compound & system & functional & remark & thermochemical threshold energy at 0 K [eV] \\
\hline
gas-phase dissociative electron attachment e⁻ + SbH2(OEt) → SbH2⁻ + OEt & - & r2SCAN-D4//ωB97X-D3(BJ) & not checked against measurements; a structure keeps a stray imaginary mode & 1.22 \\
gas-phase DEA reaction RuBr$_3$ + e⁻ → RuBr$_2$⁻ + Br & - & ωB97M-V//ωB97X-D3(BJ) & not checked against measurements & -1.13 \\
gas-phase dissociative ionization e⁻ + Sn(iPr)(NMe2)2 → Sn(NMe2)2⁺ + iPr + 2 e⁻ & - & PBE0-D3(BJ)//ωB97X-D3(BJ) & not checked against measurements & 7.60 \\
gas-phase reaction e + AuCl(PF$_3$) → Au(PF$_3$) + Cl⁺ + 2e & - & ωB97M-V//ωB97X-D3(BJ) & not checked against measurements & 17.52 \\
dissociation of an isolated CClBrI$_2$ molecule into CBrI$_2$ and Cl⁻ upon capture of a free electron & - & ωB97M-V//ωB97X-D3(BJ) & not checked against measurements & -0.70 \\
gas-phase ion-pair dissociation e⁻ + ZrF$_3$Cl → ZrF$_3$⁺ + Cl⁻ + e⁻ & - & PBE0-D3(BJ)//ωB97X-D3(BJ) & not checked against measurements & 9.44 \\
the gas-phase dissociative ionization e⁻ + TiCl2(OH) → TiCl2 + OH⁺ + 2 e⁻ & - & CCSD(T)//ωB97X-D3(BJ) & not checked against measurements & 18.04 \\
gas-phase dissociative electron attachment e⁻ + GeMe → Ge⁻ + CH3 & - & ωB97M-V//ωB97X-D3(BJ) & not checked against measurements & 1.45 \\
gas-phase dissociative electron attachment e⁻ + InMe(OiPr) → InMe⁻ + OiPr & - & ωB97M-V//ωB97X-D3(BJ) & not checked against measurements & 1.79 \\
gas-phase dissociative electron attachment e⁻ + triaz → (CH3)2CHNN⁻ (as loosely held pieces) + NiPr & parent molecule: the neutral radical of the 1,3-diisopropyltriazenido ligand & PBE0-D3(BJ)//ωB97X-D3(BJ) & not checked against measurements & 1.40 \\
gas-phase dissociative ionization e⁻ + Ni(CO)3(py) → Ni(CO)2(py)⁺ + CO + 2 e⁻ & py: pyridine & r2SCAN-D4//ωB97X-D3(BJ) & not checked against measurements; the double hybrid and the other functionals disagree & 8.33 \\
gas-phase reaction e + Si(SiH$_3$) → Si⁺ + SiH$_3$ + 2e & - & r2SCAN-D4//ωB97X-D3(BJ) & not checked against measurements & 10.70 \\
the gas-phase dissociative electron attachment e⁻ + Te(NMe2)2 → Te(NMe2)⁻ + NMe2 & - & CCSD(T)//ωB97X-D3(BJ) & not checked against measurements & 0.18 \\
the gas-phase dissociative ionization e⁻ + Hhfac → CF3CCHC(O)CF3 + OH⁺ + 2 e⁻ & parent molecule: hexafluoroacetylacetone (enol) & PBE0-D3(BJ)//ωB97X-D3(BJ) & - & 18.13 \\
gas-phase ion-pair dissociation e⁻ + SOCl$_2$ → SCl$_2$⁺ + O⁻ + e⁻ & - & ωB97M-V//ωB97X-D3(BJ) & not checked against measurements & 12.27 \\
the gas-phase dissociative electron attachment e⁻ + WF5(NCO) → WF4(NCO)⁻ + F & - & ωB97M-V//ωB97X-D3(BJ) & not checked against measurements & 2.02 \\